Calculated properties

crystal & space group & functional & result \\
\hline
tetragonal BaRhZnIn$_2$ & P4/mmm & DFT (r2SCAN) & occupation n_5s per In atom 1.4; centroid of the occupied In 5s PDOS (E$_F$ = 0) -5.62 eV; occupation n_5p per In atom 2.4; centroid of the occupied In 5p PDOS (E$_F$ = 0) -2.38 eV \\
tetragonal Au$_2$HfIn & P4/mmm & DFT (r2SCAN) & occupation n_5p per In atom 2.3; centroid of the occupied In 5p PDOS (E$_F$ = 0) -4.04 eV \\
hexagonal NaTaS$_2$ & P6$_3$/mmc & DFT (r2SCAN) & occupation n_5d per Ta atom 4.0; occupation n_3p per S atom 4.7; occupied S 3p band center relative to the valence band maximum -4.79 eV \\
C20H28CoNa2O26 & P-1 & r2SCAN+U+rVV10 & occupation n_2p per O atom 4.8; occupied O 2p band center relative to the valence band maximum -4.07 eV \\
tetragonal Sr$_2$Zn$_3$Ga$_4$Ge & P$\bar{4}$m2 & DFT (r2SCAN) & occupation n_4s per Ge atom 1.4; centroid of the occupied Ge 4s PDOS (E$_F$ = 0) -8.64 eV; occupation n_4p per Ge atom 3.0; centroid of the occupied Ge 4p PDOS (E$_F$ = 0) -3.63 eV \\
tetragonal Nb$_2$Co$_2$Au & P4/mbm & DFT (r2SCAN) & occupation n_4d per Nb atom 4.4; centroid of the occupied Nb 4d PDOS (E$_F$ = 0) -2.72 eV; occupation n_3d per Co atom 7.8; centroid of the occupied Co 3d PDOS (E$_F$ = 0) -2.35 eV; occupation n_5d per Au atom 9.5; centroid of the occupied Au 5d PDOS (E$_F$ = 0) -5.24 eV \\
Nb2VSn & P42/mmc & DFT (r2SCAN) & occupation n_5p per Sn atom 3.0; centroid of the occupied Sn 5p PDOS (E$_F$ = 0) -3.27 eV \\
trigonal Ni$_2$AuSe$_3$ & P$\bar{3}$m1 & DFT (r2SCAN) & occupation n_3d per Ni atom 8.7; centroid of the occupied Ni 3d PDOS (E$_F$ = 0) -2.03 eV; occupation n_5d per Au atom 9.7; centroid of the occupied Au 5d PDOS (E$_F$ = 0) -3.44 eV; occupation n_4p per Se atom 4.4; centroid of the occupied Se 4p PDOS (E$_F$ = 0) -3.51 eV \\
trigonal CsScSn$_2$Cl$_8$ & P$\bar{3}$ & r2SCAN+rVV10 & occupation n_5p per Cs atom 6.0; occupied Cs 5p band center relative to the valence band maximum -6.58 eV; occupation n_3d per Sc atom 1.5; occupation n_5s per Sn atom 1.9; occupied Sn 5s band center relative to the valence band maximum -4.18 eV; occupation n_5p per Sn atom 1.3 \\
PaMnFeP2 & I-4m2 & DFT (r2SCAN) & occupation n_6d per Pa atom 3.2; occupation n_5f per Pa atom 1.8; centroid of the occupied Pa 5f PDOS (E$_F$ = 0) -1.35 eV; occupation n_3d per Mn atom 6.1; centroid of the occupied Mn 3d PDOS (E$_F$ = 0) -2.06 eV; occupation n_3d per Fe atom 7.0 \\
triclinic C$_8$H$_{12}$Cl$_2$N$_4$Zn & P$\bar{1}$ & r2SCAN+rVV10 & occupation n_3d per Zn atom 10; occupied Zn 3d band center relative to the valence band maximum -4.55 eV; occupation n_2p per C atom 2.8; occupied C 2p band center relative to the valence band maximum -5.33 eV; occupation n_2p per N atom 3.7; occupied N 2p band center relative to the valence band maximum -4.40 eV \\
orthorhombic La$_3$InS$_6$ & P2$_1$2$_1$2 & DFT (r2SCAN) & occupation n_3p per S atom 4.7; occupied S 3p band center relative to the valence band maximum -1.93 eV \\
Sr4SnP & P4/mmm & DFT (r2SCAN) & occupation n_5s per Sn atom 1.7; centroid of the occupied Sn 5s PDOS (E$_F$ = 0) -7.12 eV; occupation n_5p per Sn atom 4.5; centroid of the occupied Sn 5p PDOS (E$_F$ = 0) -1.58 eV; occupation n_3p per P atom 4.9; centroid of the occupied P 3p PDOS (E$_F$ = 0) -2.85 eV \\
double perovskite La$_2$MgPtO$_6$ & - & DFT (r2SCAN) & occupation n_2p per O atom 4.9; occupied O 2p band center relative to the valence band maximum -2.96 eV \\
Mg3ZrNi8 & P3m1 & DFT (r2SCAN) & occupation n_4d per Zr atom 3.4; centroid of the occupied Zr 4d PDOS (E$_F$ = 0) -2.64 eV; occupation n_3d per Ni atom 8.9; centroid of the occupied Ni 3d PDOS (E$_F$ = 0) -1.93 eV \\
tetragonal thorium nitride iodide & P4/nmm & r2SCAN+rVV10 & occupation n_5p per I atom 5.3; occupied I 5p band center relative to the valence band maximum -1.89 eV \\